Task: estimate the r²SCAN result for Sn on Si's site next to a vacancy of O in α-quartz SiO2 (space group P3221) (net spin 1 μB at charge -1 and 0 μB at charge -2) (remark: the same atoms are lower as another defect; such energies were too low in their lab check).
Answer: E_opt (vertical), electron photoionization to the conduction band from charge -2 1.63 eV and vertical transition energy for radiative hole capture, initial charge state -2 4.98 eV

Task: estimate the HSE06 on r2SCAN geometries result for C_Ga at the As core of the 90° Shockley partial dislocation in cubic GaAs (space group F-43m) (Burgers vector 1/6⟨112⟩, line along ⟨110⟩, glide plane (111), core structure: glide set, with the double-period reconstruction, one defect per 16.0 Å of line) (remark: not checked against measurements).
Answer: ground-state charge of the core-segregated defect with E_F at the middle of the band gap -1 e, most stable charge state in the bulk with the Fermi level at mid-gap 1 e, charge transition level ε(+1/0) in the bulk, relative to the VBM 1.20 eV and charge transition level ε(0/-1) in the bulk, relative to the VBM 1.21 eV

Task: estimate the PBEsol result for S on O's site next to a vacancy of O in bixbyite In2O3 (space group Ia-3) (in the lowest form on its migration path) (remark: a rival form or path lies close; not checked against measurements).
Answer: Ω_rel for q = +2 with E_F at the valence-band maximum 11.4 Å3 and V_rel (q = +2, E_F = CBM) 22.0 Å3

Task: estimate the HSE06 on r2SCAN geometries result for an O atom (bonded to 1 In, 1 Ga and 2 Zn; 2.93 Å from the defect) at interstitial H (charge -1; as a hydroxyl; nearest metals Ga at 2.4 Å, Zn at 2.5 Å, In at 3.1 Å, Ga at 3.4 Å and Zn at 3.6 Å) in low-density amorphous InGaZnO4 (5.53 g/cm³) (remark: such values missed their lab check; a learned potential made the glass; metals trap two of the electrons, and in HSE06 such forms are almost never as stable as charge +1; includes a lasting rearrangement of the glass).
Answer: ¹⁷O NMR quadrupolar coupling parameter C_Q -2.46 MHz

Task: estimate the r2SCAN on r2SCAN+rVV10 geometries result for one CO2 molecule in amorphous silicon oxycarbide with 9% C and no H (modelled as Si42C10O64) (at one cell's bottleneck, in a ring of 6 Si, 2 C and 4 O atoms, centred 1.61 Å from the nearest atom of the undisturbed glass, closest contact O to O 2.32 Å) (remark: not checked against measurements; the glass is a bond-switching model; for the intact gas, which may also react with the glass).
Answer: E_TS − E_gas for permeation (TS: highest point of the easiest path through the glass, gas: free-gas reference state) 3.35 eV and migration energy E_m (deepest site to the peak of the lowest-barrier path across the glass) 3.60 eV

Q: What does rev-vdW-DF2 give for an ordered monolayer of the carboxylic acid C13H26O2 (R-COOH → RCOO* + H*, R = dodecyl, H* on a surface anion) on bare anatase TiO2(101) (3.45 molecules per nm², 2 per cell) (remark: this kind of calculation missed its lab check; such changes were mostly too negative)?
A: The ΔWF upon coating (vacuum-level offset, band bending not included) is -1.15 eV.

Task: estimate the r2SCAN on HSE06 geometries result for F on O's site in cubic Y2O3 (space group Ia-3) (charge 0, spin 1/2, about C1 symmetry, nucleus: O with 4 Y at 2.21 to 2.29 Å, 2.21 Å from the atom with the most spin) (remark: this charge is never the stable one).
Answer: C_Q(¹⁷O) 0.85 MHz and local spin population from Voronoi analysis 0.059 electrons

Q: What does optB88-vdW//r2SCAN+rVV10 give for MoO2Br2 adsorbed on a full inhibitor layer of (dimethylamino)trimethylsilane (bound by SiMe3(NMe2) → SiC5H14N* + ½ H2; 2.0 per nm²) on bare molybdenum(110) (in-plane cell area 1.54 nm²) (remark: not checked against measurements; the inhibitors move aside, over an unknown barrier)?
A: The molecular ΔE_ads (negative for binding) is -4.51 eV.

Q: What does r2SCAN-D4/SMD//B3LYP-D4 with no outer waters give for the aqueous conversion of [NbO(C3H2O4)(OH)2(H2O)]⁻ (distorted octahedral, singlet, ligand bound by 2 carboxyl O) to [NbO(C3H2O4)(OH)2]⁻ (square pyramidal, singlet, ligand bound by 2 carboxyl O) (balanced by liquid water; ligand, in any protonation state: malonate) (remark: not checked against measurements)?
A: The change in standard Gibbs free energy at 25 °C is 6.9 kJ mol⁻¹.

Q: What does harmonic transition-state theory on rev-vdW-DF2 give for CH3CH(CH3)O* + N2H4* -> CH3CH(CH3)OH* + NH2NH* on N/Ti-terminated TiN (100) (remark: this method missed its lab check on barriers; a lower minimum lies just before the saddle)?
A: The 200 °C forward rate constant per site at unit coverages, log10(k/s⁻¹) is 7.2, the 300 °C forward rate constant per site at unit coverages, log10(k/s⁻¹) is 8.4 and the 400 °C forward rate constant per site at unit coverages, log10(k/s⁻¹) is 9.2.

Task: estimate the HSE06-D3(BJ)//r2SCAN+rVV10 result for the reaction SiH4(g) → SiH3* + H* (dissociative adsorption) at the two atoms of one dimer (bare Si and bare Si) on clean Si(001)-2×1, strained by −1.5% in its plane (2.29 nm² cell) (remark: not checked against measurements).
Answer: adsorption energy before reaction, E(adsorbed) − E(separated) -0.52 eV and reaction energy relative to the separated reactants -2.31 eV

Q: What does rev-vdW-DF2 give for the transition state for diffusion of H into the stepped Ru(10-15) surface (H areal density 1.0 × 10¹⁴ cm⁻², lowest-energy subsurface site no deeper than 2.15 Å ↔ lowest-energy site at 2.15–4.3 Å depth)?
A: The Δz of H from the topmost clean-surface atoms (positive outward) is -2.52 Å, the H–Ru NN distance is 1.68 Å and the net Bader charge of H is -0.19 e.

Task: estimate the HSE06 on r2SCAN geometries result for a Ga atom (bonded to 4 O; 3.34 Å from the defect) at an O vacancy holding two H (charge +2; as one H on metal and a hydroxyl; the missing O was bonded to 3 Ga; nearest metals Ga at 1.8 Å, Ga at 1.9 Å, Ga at 2.4 Å, Ga at 3.1 Å and Ga at 3.5 Å) in Ga2O3 in the amorphous phase (remark: such values missed their lab check; a learned potential made the glass).
Answer: ⁷¹Ga C_Q -18.6 MHz

Q: What does ωB97M-V//ωB97X-D3(BJ) give for the gas-phase dissociative electron attachment e⁻ + SiMe(NEt2) → Si(NEt2)⁻ + CH3 (remark: not checked against measurements; a ground state's spin is unsure)?
A: The 0 K thermochemical threshold energy is 3.09 eV.

Task: estimate the DD-r2SCAN result for selenium incorporated on the nitrogen sublattice (Se_N) in β-Si3N4 (N sublattice position coordinated by 3 Si atoms, mean separation 1.74 Å, total spin magnetization 0 μB (charge state -1), 1 μB (charge state -2), metastable state of the -1 defect) (remark: it has rearranged away from the named sites; one charge is never the lowest (negative U); such values missed their lab check).
Answer: vertical optical emission energy, conduction band to defect, charge -1 before capture 0.82 eV, E_opt (vertical), electron photoionization to the conduction band from charge -2 3.23 eV, vertical transition energy for radiative hole capture, initial charge state -2 3.72 eV and vertical hole photoionization energy of the defect in charge state -1 6.13 eV

Q: What does optB88-vdW//rev-vdW-DF2 give for the step in which adsorbed CH3N(C)CH2CCH2 and adsorbed O react to give adsorbed CH3N(C)CH2CCH and adsorbed OH on Ni(111) (remark: not checked against measurements)?
A: The surface reaction energy ΔE, each adsorbate in its own cell is -0.50 eV.

Q: What does r²SCAN give for an O atom (bonded to 1 In and 3 Zn; 3.81 Å from the defect) at an O vacancy holding one H (charge +1; as H on metal; the missing O was bonded to 1 In, 1 Ga and 1 Zn; nearest metals In at 1.8 Å, Zn at 2.5 Å, Ga at 2.6 Å, In at 3.2 Å and Zn at 3.4 Å) in amorphous In-Ga-Zn oxide (In:Ga:Zn = 1:1:4) (remark: not checked against measurements; a learned potential made the glass; without the cell's charged background, about 0.2 eV higher per unit of positive charge; with the core hole its sign may differ)?
A: The O 1s BE shift (initial state only) vs. mean O BE of the defect-free film is -0.20 eV and the initial-state O 1s core-level binding energy shift relative to the same atom in the defect-free structure is -0.04 eV.

Task: estimate the PBEsol result for antipolar orthorhombic (Pbca) HfO2 with La on 12.5% of the cation sites and Ta on 12.5% of the cation sites (stress-free, one quasi-random Hf24La4Ta4O64 cell) (remark: not checked against measurements; the polar phase is strongly distorted).
Answer: energy relative to the polar orthorhombic Pca2_1 phase -7.5 meV per formula unit

Task: estimate the HSE06 result for a vacancy of Si in HfSiO4 (space group I41/amd) (charge +1, spin 3/2, about Cs symmetry, nucleus: Si with 4 O at 1.63 Å, 3.69 Å from the atom with the most spin) (remark: this charge is never the stable one; a lower, rearranged state exists; the state is in doubt; the ground state is unsure).
Answer: local spin population from Voronoi analysis 0.010 electrons, PAW-sphere s spin population of the atom 0.003 electrons, p-projected spin magnetization within the atom's PAW sphere 0.006 electrons and d-orbital spin population in the atom's PAW sphere 0.003 electrons

Q: What does transition-state theory on optB88-vdW//r2SCAN+rVV10 give for the reaction NH2* + BuPO3H2 → O2P(OH)Bu* + NH3 (BuPO3H2 = butylphosphonic acid) on AlN(0001), with NH2 on three in four of the top Al atoms and NH3 on the rest (1.00 nm² cell, gas at 10 Pa) (remark: r2SCAN+rVV10 missed its lab check on sticking probabilities; a higher saddle may lie on the way; the polar slab has an unscreened field; with estimated vibrations)?
A: The log10 of net reaction events per site per second at 150 °C, disregarding competing reactions is -27.9, the log10 of net reaction events per site per second at 250 °C, disregarding competing reactions is -23.1, the log10 of net reaction events per site per second at 350 °C, disregarding competing reactions is -19.8 and the log10 of net reaction events per site per second at 450 °C, disregarding competing reactions is -17.4.

Q: What does r2SCAN on r2SCAN+rVV10 geometries give for a C atom (in C3H8HfN; bonded to 3 H and N) of the adsorbed product of the step O-H* + (O)2Hf(NEtMe)2* → (O)3Hf(NEtMe)* + HNEtMe (earlier: Hf(NEtMe)4 binds at O-H and loses NEtMe as HNEtMe, then the grafted group loses NEtMe as HNEtMe to another O-H) on (-111)-oriented monoclinic HfO2 after surface hydroxylation (2.3 × 10¹⁴ terminal and 2.3 × 10¹⁴ bridging OH groups/cm²) (0.76 nm⁻² coverage) (remark: the product may have lower forms)?
A: The ground-state Bader charge of C is 0.39 e, the Bader atomic charge q(C) in the core-hole final state, hole charge counted is -0.73 e and the increase in the adsorbate's Bader electron population with the core hole (an overestimate of the charge transfer) is 0.17.

Q: What does ωB97M-V//ωB97X-D3(BJ) give for the dissociation of gaseous AlOCl⁺ into AlCl and O⁺ (remark: not checked against measurements)?
A: The 0 K dissociation energy is 8.11 eV.

Task: estimate the r2SCAN-D4/SMD//B3LYP-D4 with 12 explicit outer waters result for the solution-phase equilibrium [Fe(C2H6O7P2)(H2O)5]⁺ ⇄ [Fe(C2H6O7P2)(OH)(H2O)3] + H⁺ + H2O (solvent: water) (ligand, in any protonation state: 1-hydroxyethane-1,1-diphosphonate) (remark: the same calculation in ωB97M-V/SMD missed its lab check; the method's mean absolute error on like measurements is 2.6 log units).
Answer: acid dissociation exponent at 25 °C 0.6

Task: estimate the PBEsol result for the α-Al2O3(0001)-supported Rh_2 cluster (bare support) (lowest total energy among the structures sampled, no cluster-surface reaction) (remark: the same calculation in r2SCAN+rVV10 missed its lab check; the flat form isn't level).
Answer: island binding energy per atom with respect to well-separated adatoms (> 0 if bound) 0.80 eV, dissociation energy for loss of one atom as an isolated adatom 1.61 eV, ΔE per atom relative to bulk metal 3.40 eV and per-atom atomization energy of the supported cluster, to free atoms and the bare surface 3.27 eV

Task: estimate the PBEsol result for interstitial nitrogen (N_i) diffusion in rutile GeO2 (path: the lowest for long-range travel, charge +1) (remark: not checked against measurements).
Answer: lowest eigenvalue of the saddle-point elastic dipole tensor relative to the orientation-averaged ground state (positive for lattice expansion) -14.5 eV, second-largest eigenvalue of the migration dipole tensor P_sad − ⟨P_gs⟩, ground state averaged over its orientations, positive sign for dilation -3.5 eV and maximum eigenvalue of the elastic dipole difference P_saddle − ⟨P_gs⟩, with ⟨ ⟩ the average over orientations (positive = expansive) 16.2 eV

Q: What does harmonic free energies on optB88-vdW//rev-vdW-DF2 give for an adlayer of CO on the Si termination of Mo5Si3(110) (slab cell with a surface area of 1.01 nm²) (remark: not checked against measurements; rough, and ignores reactions)?
A: The equilibrium adlayer density at 200 °C in 10 Pa CO is 4.0 per nm², the equilibrium adlayer density at 300 °C in 10 Pa CO is 1.0 per nm² and the equilibrium adlayer density at 400 °C in 10 Pa CO is 1.0 per nm².

Task: estimate the HSE06 result for the gallium–vacancy complex (Ga_Si–V_Si) in zinc-blende Si0.5Ge0.5 (space group F-43m) (alloy with ordered site occupancy, spin-only moment 0 μ_B at charge state +1, 1 μ_B at charge state 0) (remark: the same atoms are lower as another defect; such energies were too low in their lab check).
Answer: vertical optical emission energy, conduction band to defect, charge +1 before capture 0.86 eV and vertical hole photoionization energy of the defect in charge state +1 0.23 eV

Q: What does r2SCAN-D4//ωB97X-D3(BJ) give for the gas-phase dissociative ionization e⁻ + GeMe3(dmae) → GeMe3 + dmae⁺ (rearranged) + 2 e⁻ (dmae: 2-dimethylaminoethoxo) (remark: not checked against measurements)?
A: The 0 K thermochemical threshold energy is 8.78 eV.

Q: What does transition-state theory on rev-vdW-DF2//r2SCAN+rVV10 give for the reaction O-H* + MoCl5 → O-MoCl4* + HCl at a full inhibitor layer of butanethiol (bound by BuSH + OH* → C4H9S* + H2O; 3.0 per nm²) on hydroxylated monoclinic ZrO2(-111), with 4.5 bridging OH per nm² (1.33 nm² cell, gas at 10 Pa) (remark: not checked against measurements; from a constrained structure, not a true saddle; with estimated vibrations)?
A: The log10(k/s⁻¹) from the adsorbed state at 400 °C is 0.3.

Task: estimate the r2SCAN-D4/SMD//B3LYP-D4 with 12 explicit outer waters result for the aqueous equilibrium C10H9N2⁺ ⇌ C10H8N2 + H⁺ (ligand, in any protonation state: 2,2′-bipyridine) (remark: the method's mean absolute error on like measurements is 2.0 log units; a structure keeps a stray imaginary mode).
Answer: acid dissociation exponent at 25 °C 3.5

Task: estimate the RPBE result for Si on W's site next to a vacancy of W in W (space group Im-3m) (in the lowest form on its migration path) (remark: the same calculation in PBEsol missed its lab check).
Answer: minimum principal component of the elastic dipole tensor (positive = expansive) -16.5 eV, intermediate eigenvalue of the elastic dipole tensor (positive for lattice expansion) -14.7 eV and largest eigenvalue of the defect force-dipole tensor (positive when the defect expands the lattice) -14.7 eV

Task: estimate the RPBE ΔSCF on r2SCAN+rVV10 geometries result for a Cl atom (bonded to Al and 2 Ni of the surface) of reacted WCl6 (split into Cl4W (on Al and Ni) and 2 × Cl (on Al and Ni)) on clean (110)-oriented NiAl surface (1.08 nm⁻² coverage) (remark: not checked against measurements; other products may be lower).
Answer: Cl 2p3/2 XPS chemical shift referenced to Cl bonded to W in the free WCl6 molecule after addition of the adsorbate-free surface's work function -1.96 eV